Computed values

Compound	Space group	System	Functional	Remark	Result
clean GaAs(110)	-	reaction Be (adatom) + Ga (top layer) → Be (top layer) + Ga (adatom) (incorporation of an adatom), 1.35 nm² cell	ωB97M-V//r2SCAN+rVV10	not checked against measurements	incorporation energy (negative if favourable) -1.09 eV
clean (10-10) facet of GaN	-	ordered monolayer of the thiol C6HF5S (R-SH → RS* + H*, R = pentafluorophenyl, H* on a surface anion)	rev-vdW-DF2	this kind of calculation missed its lab check	packing density with the lowest energy per molecule (out of 2.43, 3.04 and 4.06) 2.43 molecules/nm²
HfO2(-111) (monoclinic, hydroxylated, 2.3 terminal OH nm⁻² + 2.3 bridging OH nm⁻²)	-	surface O atom (bonded to 3 Hf, and to Co of the adsorbate; 1.3 Å below the adsorbate-free surface's top heavy atom) beside the adsorbed product of the step O-H* + CoCp2 → O-Co(C5H5)* + CpH, coverage 0.76 per nm²	r2SCAN on r2SCAN+rVV10 geometries	the product may have lower forms	Bader charge of O (ground state) -1.30 e
a-In-Ga-O (cation ratio In:Ga = 1:1)	-	In atom (bonded to 5 O; 3.53 Å from the defect) at an O vacancy holding two H (charge +2; as one H on metal and a hydroxyl; the missing O was bonded to 3 Ga; nearest metals Ga at 1.9 Å, Ga at 2.0 Å, Ga at 2.4 Å, In at 3.3 Å and Ga at 3.3 Å)	r2SCAN	not checked against measurements; a learned potential made the glass; without the cell's charged background, about 0.2 eV higher per unit of positive charge; with the core hole its sign may differ	initial-state In 1s binding-energy shift (relative to its element's mean in the defect-free film) 0.09 eV; initial-state In 1s binding-energy shift (relative to the same atom without the defect) 0.16 eV
the transition state of the gas-phase addition CrO2Cl2 + NH3 → Cr(NH2O)(OH)Cl2	-	triplet path, step 1 of 2	ωB97X-D3(BJ)	-	H-N distance (bond that the reaction breaks) 1.02 Å; H-N Mayer bond order (bond that the reaction breaks) 0.93; H-O distance (bond that the reaction forms) 2.27 Å; H-O Mayer bond order (bond that the reaction forms) 0.00; N-O distance (bond that the reaction forms) 3.88 Å; N-O Mayer bond order (bond that the reaction forms) 0.00
the reaction H2O2* → OOH* + H* on Rh(111) precovered with 1.9 (EtCp) per nm²	-	1.57 nm² cell	RPBE//rev-vdW-DF2	any barrier to entering the layer is left out; a reactant or product has no intact minimum	energy of the transition state relative to the gas-phase reactant 0.43 eV
splitting of chemisorbed CHNH2 into adsorbed CNH2 and a hydrogen adatom on Al-terminated Ni2Al3(10-11)	-	-	harmonic transition-state theory on rev-vdW-DF2	this method missed its lab check on barriers	log10 of the forward rate constant in s⁻¹ (200 °C) -0.7; log10 of the forward rate constant in s⁻¹ (300 °C) 1.8; log10 of the forward rate constant in s⁻¹ (400 °C) 3.6; log10 of the backward rate constant in s⁻¹ (300 °C, per site at unit coverages) 0.8
reactant complex of the gas-phase abstraction Hf(N(CH3)2)3Cp + CH3 → Hf(CH3NCH2)(N(CH3)2)2Cp + CH4	-	doublet	PW6B95-D3(BJ)//ωB97X-D3(BJ)	not checked against measurements	enthalpy at 298 K relative to the separated reactants -10.9 kJ/mol
Ti_Ni at the NiAl(110)//Ru(0001) CSL interface	-	one solute atom per 0.93 nm², matched at 8:15 surface cells, rotated by 30°, Ru strained by -0.2% and -2.2%	RPBE	not checked against measurements; an idealized interface, with no sites tried inside the Ru	segregation energy from a substitutional site in bulk NiAl (negative if bound) (most stable site) -1.73 eV
ordered Hf0.5Zr0.5O2	Pc, monoclinic	complex of Ga on the Hf site and an O vacancy, on the O site with 2 Hf + 1 Zr neighbours at a mean 2.11 Å, net spin 1 μB at charge +2 and 0 μB at charge +1	r2SCAN + one-dimensional multiphonon theory with HSE06 coupling	one charge would lose its carrier to a band; the host also self-traps holes; from an extrapolated curve; such values missed their lab check badly, and real capture can be far faster	direct multiphonon capture cross-section at 300 K (hole capture at charge +1) 2.6e-22 cm²
T-phase (P4mm) BaTiO3 (001) layer between two grounded Cr (001) contacts	-	16 cation planes thick, ending in TiO2 below and BaO above, bcc Cr strained to fit the film, abrupt single-domain model, polarized away from the top interface, planes counted from the interface that the polarization points away from	r2SCAN+rVV10	not checked against measurements	out-of-plane polar cation-anion offset in cation plane 13 0.11 Å; out-of-plane polar cation-anion offset in cation plane 14 0.12 Å; out-of-plane polar cation-anion offset in cation plane 15 0.10 Å; out-of-plane polar cation-anion offset in cation plane 16 0.08 Å
otherwise H-covered Ge(001)-2×1	-	reaction PCl3(g) → PCl2* + Cl* (dissociative adsorption) at the two atoms of one dimer (bare Ge and bare Ge), 2.56 nm² cell	HSE06-D3(BJ)//r2SCAN+rVV10	r2SCAN+rVV10 missed its lab check on barriers; a higher saddle may lie on the way	activation barrier (from the adsorbed state) 0.78 eV; transition-state energy (relative to the separated reactants) -0.29 eV; reverse barrier 2.25 eV; overall barrier (largest rise from any state to a later one) 0.78 eV
polar orthorhombic (Pca21) ZrO2 with Ce on 12.5% of the cation sites	-	(001) film at 0% biaxial strain, one quasi-random Zr28Ce4O64 cell	PBEsol	not checked against measurements	computed band gap (counting any defect levels) 2.0 eV
gaseous Ru(Me-amd)(CO)	-	name: carbonyl(N,N'-dimethylacetamidinato)ruthenium	G0W0@ωB97X-D3(BJ)//ωB97X-D3(BJ)	not checked against measurements	binding energy of occupied level 1 (counted from the highest, with levels of like energy grouped) 6.8 eV; binding energy of occupied level 2 (counted from the highest, with levels of like energy grouped) 7.0 eV; binding energy of occupied level 3 (counted from the highest, with levels of like energy grouped) 7.6 eV; binding energy of occupied level 4 (counted from the highest, with levels of like energy grouped) 7.8 eV; binding energy of occupied level 5 (counted from the highest, with levels of like energy grouped) 8.0 eV; binding energy of occupied level 6 (counted from the highest, with levels of like energy grouped) 8.5 eV
a-Ga-Zn-O (cation ratio Ga:Zn = 1:2)	-	Ga atom (bonded to 4 O; 3.51 Å from the defect) at interstitial H (charge -1; as a hydroxyl; nearest metals Ga at 2.5 Å, Zn at 2.6 Å, Ga at 2.7 Å, Zn at 2.7 Å and Zn at 2.7 Å)	r2SCAN	not checked against measurements; a learned potential made the glass; metals trap two of the electrons, and in HSE06 such forms are almost never as stable as charge +1; without the cell's charged background, about 0.2 eV higher per unit of positive charge; with the core hole its sign may differ	initial-state Ga 1s binding-energy shift (relative to its element's mean in the defect-free film) -0.46 eV; initial-state Ga 1s binding-energy shift (relative to the same atom without the defect) 0.02 eV
P21/c monoclinic ZrO2 with cation-site Al (6.25%) and anion-site H (3.12%)	-	stress-free, one quasi-random Zr30Al2O62H2 cell	r2SCAN+rVV10	not checked against measurements	energy relative to the polar Pca21 phase -20.6 meV per formula unit